MgSnAs2O8 (#12) was studied in DFT-r2SCAN, where its nearest neighbours (As–O) equals 1.63 Å, its nearest neighbours (Mg–O) equals 1.98 Å and its nearest neighbours (Sn–O) equals 2.02 Å.

Within r²SCAN+U, EuNi2V2O8 (R-3) is found to have a nearest neighbours (V–O) of 1.66 Å, a nearest neighbours (Ni–O) of 2.05 Å and a nearest neighbours (Eu–O) of 2.83 Å.

Within DFT-r2SCAN, Cu4Sc (#87) is found to have a nearest neighbours (Cu–Cu) of 2.51 Å and a nearest neighbours (Sc–Cu) of 2.68 Å.

Within r²SCAN+rVV10, Ga4InTe7 (#31) is found to have a nearest neighbours (Ga–Te) of 2.60 Å and a nearest neighbours (In–Te) of 2.94 Å.

Within DFT-r2SCAN, Mn2Y3N6 (#139) is found to have a nearest neighbours (Mn–N) of 1.78 Å and a nearest neighbours (Y–N) of 2.31 Å.

Within DFT-r2SCAN, BaPd5In2 (Immm) is found to have a nearest neighbours (Pd–In) of 2.62 Å and a nearest neighbours (Ba–Pd) of 3.35 Å.

Within r²SCAN+U+rVV10, WTl2Br6 (#87) is found to have a nearest neighbours (W–Br) of 2.53 Å and a nearest neighbours (Tl–Br) of 3.41 Å.

AlSr3P3 (#64) was studied in r²SCAN+rVV10, where its nearest neighbours (Al–P) equals 2.39 Å and its nearest neighbours (Sr–P) equals 3.04 Å.

CeHfV2O6 (P1) was studied in r²SCAN+U, where its nearest neighbours (V–O) equals 1.95 Å, its nearest neighbours (Hf–O) equals 2.04 Å and its nearest neighbours (Ce–O) equals 2.30 Å.

Ir2Rh3Ni4 (#12) was studied in DFT-r2SCAN, where its nearest neighbours (Ni–Rh) equals 2.54 Å and its nearest neighbours (Ni–Ir) equals 2.58 Å.

TiSiTe (#129) was studied in r²SCAN+rVV10, where its nearest neighbours (Si–Si) equals 2.50 Å, its nearest neighbours (Ti–Si) equals 2.66 Å and its nearest neighbours (Ti–Te) equals 2.82 Å.

GaIrNiCo (#216) was studied in DFT-r2SCAN, where its nearest neighbours (Co–Ga) equals 2.53 Å, its nearest neighbours (Co–Ni) equals 2.53 Å and its nearest neighbours (Ni–Ir) equals 2.53 Å.

Ti5InSe8 (#12) was studied in DFT-r2SCAN, where its nearest neighbours (Ti–Se) equals 2.49 Å and its nearest neighbours (In–Se) equals 3.46 Å.

PtV5Te12 (Cm) was studied in r²SCAN+rVV10, where its nearest neighbours (V–Te) equals 2.64 Å and its nearest neighbours (Pt–Te) equals 2.69 Å.

Within DFT-r2SCAN, Mn4HfGe6 (#42) is found to have a nearest neighbours (Mn–Ge) of 2.33 Å and a nearest neighbours (Hf–Ge) of 2.91 Å.

AgPd9Fe2 (#123) was studied in DFT-r2SCAN, where its nearest neighbours (Fe–Pd) equals 2.66 Å, its nearest neighbours (Pd–Pd) equals 2.71 Å and its nearest neighbours (Pd–Ag) equals 2.76 Å.

Tc2VSe4 (#1) was studied in DFT-r2SCAN, where its nearest neighbours (V–Se) equals 2.44 Å and its nearest neighbours (Tc–Se) equals 2.48 Å.

MnW2VB4 (#25) was studied in DFT-r2SCAN, where its nearest neighbours (B–B) equals 1.82 Å, its nearest neighbours (Mn–B) equals 2.22 Å, its nearest neighbours (V–B) equals 2.26 Å and its nearest neighbours (W–B) equals 2.28 Å.

Within DFT-r2SCAN, Ir3Ru3W2 (#6) is found to have a nearest neighbours (Ru–Ir) of 2.68 Å, a nearest neighbours (Ru–Ru) of 2.68 Å and a nearest neighbours (W–Ru) of 2.69 Å.

Within DFT-r2SCAN, Co8Y3CaP8 (#123) is found to have a nearest neighbours (Co–P) of 2.21 Å, a nearest neighbours (Y–P) of 2.97 Å and a nearest neighbours (Ca–P) of 2.98 Å.

In2Ni4Y2La (#12) was studied in DFT-r2SCAN, where its nearest neighbours (Ni–Ni) equals 2.39 Å, its nearest neighbours (Ni–In) equals 2.60 Å, its nearest neighbours (La–Ni) equals 2.76 Å and its nearest neighbours (Y–Ni) equals 2.87 Å.

Within DFT-r2SCAN, La3Cu2Sn4 (C2/m) is found to have a nearest neighbours (Cu–Sn) of 2.63 Å, a nearest neighbours (La–Cu) of 3.13 Å and a nearest neighbours (La–Sn) of 3.29 Å.

Within DFT-r2SCAN, SrSO4 (#181) is found to have a nearest neighbours (S–O) of 1.48 Å and a nearest neighbours (Sr–O) of 2.54 Å.

Within DFT-r2SCAN, PtNi2Si2 (#127) is found to have a nearest neighbours (Ni–Si) of 2.35 Å and a nearest neighbours (Pt–Si) of 2.47 Å.